formula  symmetry  case  method  remark  result
ordered Ta0.5Nb0.5C  Pmma  neutral V_C (next to 4 Nb and 2 Ta), 32-atom cell  r2SCAN  -  density of states within about 0.4 eV of the Fermi level 0.372 states/eV per atom
HfNbS4  P-3m1  neutral Li_i, 24-atom cell  rev-vdW-DF2  -  density of states within about 0.4 eV of the Fermi level 0.379 states/eV per atom
ordered Ge0.375Sn0.625  Cm  -  PBEsol  -  density of states within about 0.4 eV of the Fermi level 0.095 states/eV per atom
Si7C3Ge4  R3m  -  PBEsol  -  density of states within about 0.4 eV of the Fermi level 0.127 states/eV per atom
MoN  P63/mmc  Cr_Mo (site 1 of 2), 1 in 16  WC  doubtful  density of states within about 0.4 eV of the Fermi level 0.461 states/eV per atom
NbWMo2Se8  Pmm2  -  rev-vdW-DF2  -  density of states within about 0.4 eV of the Fermi level 0.317 states/eV per atom
LiLaInGa5  P4/mmm  -  r2SCAN  -  density of states within about 0.4 eV of the Fermi level 0.401 states/eV per atom; energy of mixing from LiLaIn6 and LiLaGa6 in the P4/mmm structure 18.84 meV/atom
SrCuSb  P63/mmc  Sc_Sr, 25% Sc  r2SCAN  -  density of states within about 0.4 eV of the Fermi level 0.305 states/eV per atom